Simulation summary

r²SCAN+rVV10//rev-vdW-DF2 predicts that CH2CHC(O)CCHC* + O* → CHCHC(O)CCHC* + OH* on Mo(110) (remark: the same calculation in rev-vdW-DF2 missed its lab check) has an E_TS − E_IS, with the reactants adsorbed separately as the initial state of 1.43 eV.
rev-vdW-DF2 gives the reaction Ru(EtCp)(dmpd)* + O* → Ru(cyclo[C(CHCH3)CHCHCHCH])(dmpd)* + OH* on Ru(10-11) (dmpd: 2,4-dimethylpentadienyl) (remark: this method missed its lab check) an E_TS − E_IS, with the reactants adsorbed separately as the initial state of 1.54 eV.